DFT results

crystal & space group & case & theory & remark & result \\
\hline
monoclinic CuZn3O4 & C2/m & -0.5% biaxial strain in the (001) plane & DFT-LDA & - & average DOS within approximately ±0.2 eV of the Fermi level 0.180 states/eV per atom; spin polarization near the Fermi level 0.72 %; maximum spin magnetic moment on a single atom 0.483 μB; energy difference ΔE with respect to the unstrained lattice 0.521 meV atom⁻¹; avg. in-plane stress (+ = tension) -1.653 GPa \\
Mg3Cu3As4 & P-43m & - & GGA-PBE & - & average DOS within approximately ±0.2 eV of the Fermi level 0.505 states/eV per atom \\
CsCl-type CoAl & - & - & BLYP & - & average DOS within approximately ±0.2 eV of the Fermi level 0.479 states/eV per atom \\
orthorhombic PdNiSi2 & Pmn21 & -1.2% biaxial strain in the (010) plane & GGA-PBEsol & - & average DOS within approximately ±0.2 eV of the Fermi level 0.294 states/eV per atom; energy difference ΔE with respect to the unstrained lattice 3.505 meV atom⁻¹; avg. in-plane stress (+ = tension) -3.300 GPa \\
cubic MnFePd6 & Fm-3m & - & GGA-PBE & - & average DOS within approximately ±0.2 eV of the Fermi level 0.765 states/eV per atom; maximum spin magnetic moment on a single atom 3.752 μB \\
orthorhombic YHf2Zr & Pmm2 & +3.6% uniaxial strain along [001] & revPBE & - & average DOS within approximately ±0.2 eV of the Fermi level 0.934 states/eV per atom; average v_F 2.657 10⁵ m/s; energy difference ΔE with respect to the unstrained lattice 10.21 meV atom⁻¹; uniaxial stress (tension positive) 3.541 GPa \\
NbMoS2Se2 & P-6m2 & -1.5% biaxial strain in the (0001) plane & rev-vdW-DF2 & - & average DOS within approximately ±0.2 eV of the Fermi level 0.507 states/eV per atom; energy difference ΔE with respect to the unstrained lattice 6.791 meV atom⁻¹; avg. in-plane stress (+ = tension) -3.533 GPa \\
CaCoO3 & Pm-3m & - & GGA-PBEsol & - & average DOS within approximately ±0.2 eV of the Fermi level 0.669 states/eV per atom; spin polarization near the Fermi level -76.58 %; maximum spin magnetic moment on a single atom 1.770 μB \\
CeLaTe6 & - & ultrathin sheet, +0.5% biaxial strain in its plane & GGA-PBEsol & doubtful & average DOS within approximately ±0.2 eV of the Fermi level 0.733 states/eV per atom; spin polarization near the Fermi level 63.40 %; maximum spin magnetic moment on a single atom 0.567 μB \\
cubic ScPb2PTe6 & Fm-3m & - & SCAN & - & average DOS within approximately ±0.2 eV of the Fermi level 0.430 states/eV per atom \\
orthorhombic WGeSi & Cmmm & +2.4% biaxial strain in the (001) plane & GGA-PBE & - & average DOS within approximately ±0.2 eV of the Fermi level 0.240 states/eV per atom; energy difference ΔE with respect to the unstrained lattice 23.36 meV atom⁻¹; avg. in-plane stress (+ = tension) 10.14 GPa \\
tetragonal ThPd2Ge2 & I4/mmm & - & r2SCAN meta-GGA & - & average DOS within approximately ±0.2 eV of the Fermi level 0.415 states/eV per atom \\
hcp Cd & - & - & LAK & - & average DOS within approximately ±0.2 eV of the Fermi level 0.228 states/eV per atom \\
hexagonal Ti6GaAs & P-6m2 & +1% biaxial strain in the (0001) plane & RPBE & - & average DOS within approximately ±0.2 eV of the Fermi level 0.893 states/eV per atom \\
Fe2Co5Cu3 & P3m1 & - & GGA-PBEsol & - & average DOS within approximately ±0.2 eV of the Fermi level 0.933 states/eV per atom; spin polarization near the Fermi level -34.99 %; maximum spin magnetic moment on a single atom 2.198 μB \\
cubic WP & Fm-3m & - & PW91 & - & average DOS within approximately ±0.2 eV of the Fermi level 1.121 states/eV per atom; average v_F 4.952 10⁵ m/s; total energy with respect to the WC structure type 798.7 meV atom⁻¹ \\
bct Sn & I4/mmm & +1.2% biaxial strain in the (110) plane & LAK & - & average DOS within approximately ±0.2 eV of the Fermi level 0.528 states/eV per atom; average v_F 15.28 10⁵ m/s; avg. in-plane stress (+ = tension) 0.344 GPa \\
hexagonal TaNb2N3 & P-6m2 & +2.25% biaxial strain in the (0001) plane & GGA-PBEsol & - & average DOS within approximately ±0.2 eV of the Fermi level 0.109 states/eV per atom; energy difference ΔE with respect to the unstrained lattice 25.06 meV atom⁻¹; avg. in-plane stress (+ = tension) 16.28 GPa \\
CdI2-type HfTe2 & - & - & DFT-LDA & - & average DOS within approximately ±0.2 eV of the Fermi level 0.316 states/eV per atom; average v_F 5.603 10⁵ m/s \\
rhombohedral Al2NP & R-3m & - & GGA-PBEsol & - & average DOS within approximately ±0.2 eV of the Fermi level 0.206 states/eV per atom; average v_F 8.206 10⁵ m/s \\
hexagonal close-packed Pd & - & - & r2SCAN meta-GGA & - & average DOS within approximately ±0.2 eV of the Fermi level 2.321 states/eV per atom; average v_F 2.473 10⁵ m/s \\
cubic TaCd3 & Pm-3m & +0.5% biaxial strain in the (001) plane & SCAN & - & average DOS within approximately ±0.2 eV of the Fermi level 0.343 states/eV per atom; average v_F 5.666 10⁵ m/s \\
orthorhombic TiMoN2 & Pmm2 & - & rSCAN & - & average DOS within approximately ±0.2 eV of the Fermi level 0.060 states/eV per atom \\
monoclinic Pt2Pd2GeSi3 & Pm & -1% biaxial strain in the (001) plane & GGA-PBEsol & - & average DOS within approximately ±0.2 eV of the Fermi level 0.248 states/eV per atom; energy difference ΔE with respect to the unstrained lattice 2.335 meV atom⁻¹; avg. in-plane stress (+ = tension) -2.502 GPa \\
CoNiB2 & P21/m & - & GGA-PBEsol & - & average DOS within approximately ±0.2 eV of the Fermi level 0.467 states/eV per atom \\
LuYOsZn & F-43m & - & GGA-PBEsol & - & average DOS within approximately ±0.2 eV of the Fermi level 0.535 states/eV per atom; average v_F 5.328 10⁵ m/s; polycrystalline shear modulus in the Voigt-Reuss-Hill approximation 44.20 GPa; isotropic Young's modulus in the Voigt–Reuss–Hill (VRH) scheme 117.3 GPa; C11 154.3 GPa; C12 92.56 GPa \\
LaAl6 & Pm-3m & - & GGA-PBEsol & doubtful: the average over energy may be far from the value at the Fermi level itself, and can even change the other way & average DOS within approximately ±0.2 eV of the Fermi level 2.344 states/eV per atom \\
FeBr2 & - & ultrathin sheet, +1% biaxial strain in its plane & DFT-LDA & - & average DOS within approximately ±0.2 eV of the Fermi level 0.919 states/eV per atom; spin polarization near the Fermi level -100 %; maximum spin magnetic moment on a single atom 3.485 μB; energy difference ΔE with respect to the unstrained lattice 1.430 meV atom⁻¹; mean in-plane stress (σ_xx + σ_yy)/2 (negative in compression) 0.566 N/m \\
NiAs-type MoN & P63/mmc & at 10 GPa & PBEsol+SOC & - & average DOS within approximately ±0.2 eV of the Fermi level 0.469 states/eV per atom; average v_F 6.916 10⁵ m/s \\
cubic Co3Au & Pm-3m & - & DFT-LDA & - & average DOS within approximately ±0.2 eV of the Fermi level 1.087 states/eV per atom; average v_F 3.435 10⁵ m/s; spin polarization near the Fermi level -74.32 %; maximum spin magnetic moment on a single atom 1.613 μB \\
NiAs-type NiTe & - & - & GGA-PBEsol & - & average DOS within approximately ±0.2 eV of the Fermi level 0.596 states/eV per atom; average v_F 4.929 10⁵ m/s \\
cubic InC & Fm-3m & - & GGA-PBEsol & - & average DOS within approximately ±0.2 eV of the Fermi level 0.505 states/eV per atom; average v_F 7.978 10⁵ m/s; polycrystalline shear modulus in the Voigt-Reuss-Hill approximation 64.70 GPa; isotropic Young's modulus in the Voigt–Reuss–Hill (VRH) scheme 168.8 GPa; C11 248.1 GPa; C12 92.09 GPa \\